Calculated properties

Task: estimate the PET-OMat-S (machine-learned potential) result for ZnAl2SeTe3 (P1, #1).
Answer: compression modulus 31 GPa